First-principles data

K6HgSe4 (P63mc) was studied in r²SCAN, where its electronic permittivity by r2SCAN equals 3.86. Within r²SCAN, silver molybdate (Ag₂MoO₄) (P1̄) is found to have an electronic permittivity by r2SCAN of 5.69. gallium(III) telluride (Ga₂Te₃) (Cc) was studied in r²SCAN, where its electronic permittivity by r2SCAN equals 9.94. Within r²SCAN, LiAgGa₂S₄ (I4̄) is found to have an electronic permittivity by r2SCAN of 5.37. Within r²SCAN, Ga4SiO8 (C2/m) is found to have an electronic permittivity by r2SCAN of 3.47. Within r²SCAN, La₂(CN₂)₃ (C2/m) is found to have an electronic permittivity by r2SCAN of 4.20. Cs₂PbBr₆ (Fm3̄m) was studied in r²SCAN, where its electronic permittivity by r2SCAN equals 4.20. As measured, HfS2 (P-3m1) has an electronic permittivity of 6.2 (in the basal plane, infrared reflectivity). 1T-hafnium disulfide was studied in r²SCAN, where its electronic permittivity by r2SCAN equals 7.51.